Simulation summary

## beta-Si$_3$N$_4$, substitutional Sb on the Si site, orientationally averaged, -1 charge state, Sb displaced on relaxation into an interstitial–vacancy-like pair, without phonon–carrier scattering
PBEsol (partly with r2SCAN force constants) + T-matrix and Boltzmann transport results
remark: the same calculation in r2SCAN missed its lab check on dopants that give free carriers; the defect's scattering is probably a little low; this method makes the pure crystal's conductivity far too high; a defect's relative effect may be much too large
critical defect density n$_c$ for a 10% loss of lattice thermal conductivity (LTC) at room temperature: 2.8e+18 per cm³
critical defect density n$_c$ for a 50% loss of lattice thermal conductivity (LTC) at room temperature: 4e+19 per cm³

## GaP, substitutional As on the Ga site, neutral charge state
HSE06 (partly with r2SCAN force constants) + T-matrix and Boltzmann transport results
remark: the same calculation in r2SCAN missed its lab check; from a small supercell, whose images affect the defect strongly; the force constants are rough
critical defect density n$_c$ for a 10% loss of lattice thermal conductivity (LTC) at room temperature: 3.1e+17 per cm³
critical defect density n$_c$ for a 50% loss of lattice thermal conductivity (LTC) at room temperature: 9.7e+18 per cm³

## zinc-blende AlP [No. 216], substitutional C on the P site, defect charge -1, carrier-phonon scattering not included
PBEsol (partly with r2SCAN force constants) + T-matrix and Boltzmann transport results
remark: the same calculation in r2SCAN missed its lab check on dopants that give free carriers; the defect's scattering is probably a little low
critical defect density n$_c$ for a 10% loss of lattice thermal conductivity (LTC) at room temperature: 2.4e+19 per cm³
critical defect density n$_c$ for a 50% loss of lattice thermal conductivity (LTC) at room temperature: 4e+20 per cm³

## zinc-blende BP, substitutional Ru on the B site, defect charge +1, carrier-phonon scattering not included
PBEsol (partly with r2SCAN force constants) + T-matrix and Boltzmann transport results
remark: the same calculation in r2SCAN missed its lab check on dopants that give free carriers; from a small supercell, whose images affect the defect strongly
critical defect density n$_c$ for a 10% loss of lattice thermal conductivity (LTC) at room temperature: 1.1e+18 per cm³
critical defect density n$_c$ for a 50% loss of lattice thermal conductivity (LTC) at room temperature: 3e+19 per cm³

## cubic BN, substitutional Mo on the B site, charge state +1, 2 unpaired electrons, free-carrier scattering neglected
HSE06 (partly with r2SCAN force constants) + T-matrix and Boltzmann transport results
remark: the same calculation in r2SCAN missed its lab check on dopants that give free carriers; the defect's scattering is probably a little low; leaves out scattering by the defect's spin or reorientation; from a small supercell, whose images affect the defect strongly
critical defect density n$_c$ for a 10% loss of lattice thermal conductivity (LTC) at room temperature: 3.2e+18 per cm³
critical defect density n$_c$ for a 50% loss of lattice thermal conductivity (LTC) at room temperature: 5.2e+19 per cm³

## Si, substitutional N dopant, charge state -1, off-center N, free-carrier scattering neglected
HSE06 (partly with r2SCAN force constants) + T-matrix and Boltzmann transport results
remark: the same calculation in r2SCAN missed its lab check on dopants that give free carriers; from a small supercell, whose images affect the defect strongly
critical defect density n$_c$ for a 10% loss of lattice thermal conductivity (LTC) at room temperature: 3.5e+18 per cm³
critical defect density n$_c$ for a 50% loss of lattice thermal conductivity (LTC) at room temperature: 6.2e+19 per cm³

## ZnInGaO$_4$ [No. 160], oxygen monovacancy (V_O), defects of charge +2 on oxygen sites surrounded by 1 Ga and 3 In, ordered structural model, phonon scattering by carriers ignored, mean over crystal directions
HSE06 (partly with r2SCAN force constants) + T-matrix and Boltzmann transport results
remark: the same calculation in r2SCAN missed its lab check on dopants that give free carriers; the defect's scattering is probably a little low; the real, disordered material conducts heat much less well; a lower structure may have been missed; this charge state may not be the stable one
critical defect density n$_c$ for a 10% loss of lattice thermal conductivity (LTC) at room temperature: 5.4e+19 per cm³

## GaN, nitrogen monovacancy (V_N), direction-averaged, defect charge +1, carrier-phonon scattering not included
HSE06 (partly with r2SCAN force constants) + T-matrix and Boltzmann transport results
remark: the same calculation in r2SCAN missed its lab check on dopants that give free carriers; the defect's scattering is probably a little low; a lower structure may have been missed; this charge state may not be the stable one
critical defect density n$_c$ for a 10% loss of lattice thermal conductivity (LTC) at room temperature: 3.2e+18 per cm³
critical defect density n$_c$ for a 50% loss of lattice thermal conductivity (LTC) at room temperature: 5.8e+19 per cm³

## zinc-blende Ge$_{0.5}$Si$_{0.5}$ [No. 216], P in an interstitial position, ordered model, q = +1, without phonon-carrier scattering
PBEsol (partly with r2SCAN force constants) + T-matrix and Boltzmann transport results
remark: the same calculation in r2SCAN missed its lab check on dopants that give free carriers; from a small supercell, whose images affect the defect strongly; the real, disordered material conducts heat much less well; the force constants are rough
critical defect density n$_c$ for a 10% loss of lattice thermal conductivity (LTC) at room temperature: 3.1e+18 per cm³
critical defect density n$_c$ for a 50% loss of lattice thermal conductivity (LTC) at room temperature: 7e+19 per cm³

## MgO [Fm-3m], H on O's site, charge +1, no free-carrier scattering
r2SCAN + T-matrix and Boltzmann transport results
remark: this method missed its lab check on dopants that give free carriers; the defect's scattering is probably a little low
critical defect density n$_c$ for a 10% loss of lattice thermal conductivity (LTC) at room temperature: 1e+20 per cm³

## C [Fd-3m], Ir on C's site, charge +1, no free-carrier scattering
PBEsol (partly with r2SCAN force constants) + T-matrix and Boltzmann transport results
remark: the same calculation in r2SCAN missed its lab check on dopants that give free carriers; from a small supercell, whose images affect the defect strongly
critical defect density n$_c$ for a 10% loss of lattice thermal conductivity (LTC) at room temperature: 1.3e+18 per cm³
critical defect density n$_c$ for a 50% loss of lattice thermal conductivity (LTC) at room temperature: 2e+19 per cm³

## bixbyite In$_2$O$_3$ [No. 206], As in an interstitial position, defect charge +3, carrier-phonon scattering not included
PBEsol (partly with r2SCAN force constants) + T-matrix and Boltzmann transport results
remark: the same calculation in r2SCAN missed its lab check on dopants that give free carriers; the defect's scattering is probably a little low; rough, as an atom is too loosely held to be harmonic
critical defect density n$_c$ for a 10% loss of lattice thermal conductivity (LTC) at room temperature: 2.9e+18 per cm³
critical defect density n$_c$ for a 50% loss of lattice thermal conductivity (LTC) at room temperature: 5.3e+19 per cm³

## beta-Ga$_2$O$_3$ [No. 12], substitutional Be on the Ga site, defect of charge -1 on a tetrahedral Ga site, directional average, phonon scattering by free carriers not included
PBEsol (partly with r2SCAN force constants) + T-matrix and Boltzmann transport results
remark: the same calculation in r2SCAN missed its lab check on dopants that give free carriers; the defect's scattering is probably a little low; the change in the bonds probably reaches beyond the atoms calculated
critical defect density n$_c$ for a 10% loss of lattice thermal conductivity (LTC) at room temperature: 1.4e+20 per cm³

## 4H-SiC [P63mc], Be on Si's site, 4H polytype, hexagonal (h) Si site, charge -2, no free-carrier scattering, averaged over directions
PBEsol (partly with r2SCAN force constants) + T-matrix and Boltzmann transport results
remark: the same calculation in r2SCAN missed its lab check on dopants that give free carriers; the defect's scattering is probably a little low; the change in the bonds probably reaches beyond the atoms calculated
critical defect density n$_c$ for a 10% loss of lattice thermal conductivity (LTC) at room temperature: 3.4e+19 per cm³
critical defect density n$_c$ for a 50% loss of lattice thermal conductivity (LTC) at room temperature: 5.6e+20 per cm³

## InN, substitutional H on the N site, direction-averaged, defect charge +2, carrier-phonon scattering not included
r2SCAN + T-matrix and Boltzmann transport results
remark: this method missed its lab check on dopants that give free carriers; the defect's scattering is probably a little low; rough, as an atom is too loosely held to be harmonic
critical defect density n$_c$ for a 10% loss of lattice thermal conductivity (LTC) at room temperature: 2.2e+18 per cm³
critical defect density n$_c$ for a 50% loss of lattice thermal conductivity (LTC) at room temperature: 3.6e+19 per cm³

## rutile SnO2 [P42/mnm], P on Sn's site, charge +1, no free-carrier scattering, averaged over directions
PBEsol (partly with r2SCAN force constants) + T-matrix and Boltzmann transport results
remark: the same calculation in r2SCAN missed its lab check on dopants that give free carriers; the defect's scattering is probably a little low
critical defect density n$_c$ for a 10% loss of lattice thermal conductivity (LTC) at room temperature: 3.3e+19 per cm³
critical defect density n$_c$ for a 50% loss of lattice thermal conductivity (LTC) at room temperature: 5e+20 per cm³